We ran r2SCAN+rVV10 on CsLiMgS2 (I-4m2, no. 119) and found that its mean electron mass is 0.47 electron masses.

We ran r2SCAN+rVV10 on C14H17N3O2 (P-1, no. 2) and found that its mean electron mass is 18.00 electron masses.

We ran r2SCAN on NaCuPS4 (I4/mcm) and found that its mean electron mass is 1.20 electron masses.

We ran r2SCAN+rVV10 on HgZnSe2 (Pmn2_1, no. 31) and found that its mean electron mass is 0.06 electron masses.